We ran HSE06 on a vacant N site near the interface of SiO2 on both polar faces of Al0.25Ga0.75N (5.8-Å depth in Al0.25Ga0.75N relative to interface 2, (000-1) (N-polar) Al0.25Ga0.75N face adjoining SiO2, bonded to 2 Al plus 2 Ga atoms) (remark: one site in one model; includes a wider rearrangement of the stack; this method missed its lab check) and found that its vertical charge transition level above the Al0.25Ga0.75N VBM (charge +1 → 0) is 4.08 eV, its E_rel (q: +1 → 0, after the vertical transition) is 0.74 eV, its vertical charge transition level above the Al0.25Ga0.75N VBM (charge 0 → +1) is 2.47 eV, its E_rel (q: 0 → +1, after the vertical transition) is 0.87 eV and its mass-weighted distortion ΔQ (+1/0) is 3.2 amu^½ Å.